DFT results

H_i in low-density a-InGaZnO4 (ρ = 5.24 g/cm³), realization no. 5 of the 168-atom cell, electron chemical potential at the CBM, atomic reference ½H2; HSE06 (remark: a learned potential made the glass; the activation energy is too high, to judge by measurements); E_f + Em (lowest formation energy, long-range migration barrier), q = +1 0.39 eV